Calculated properties

| Crystal | Space group | System | Functional | Result |
|---|---|---|---|---|
| alpha-Al2O3 | R-3c | Mo atom occupying an Al lattice site, charge -1, spin 1, about C3 symmetry, nucleus: Al with 6 O at 1.85 to 2.00 Å, 3.57 Å from the atom with the most spin, mean of 3 alike | PBEsol on HSE06 geometries | quadrupole coupling eQVzz/h of ²⁷Al -5.52 MHz; net spin on the atom (in its Voronoi cell) 0.004 electrons |
| wurtzite AlN | P63mc | Sc on Al's site next to interstitial N, charge +1, spin 1, about Cs symmetry, nucleus: Al with 4 N at 1.86 to 1.90 Å, 4.34 Å from the atom with the most spin, mean of 2 alike | HSE06 | quadrupole coupling eQVzz/h of ²⁷Al -3.13 MHz; field-gradient asymmetry η 0.71; net spin on the atom (in its Voronoi cell) 0.003 electrons; net s spin on the atom (in its PAW sphere) 0.001 electrons; net p spin on the atom (in its PAW sphere) 0.002 electrons; net d spin on the atom (in its PAW sphere) 0.001 electrons |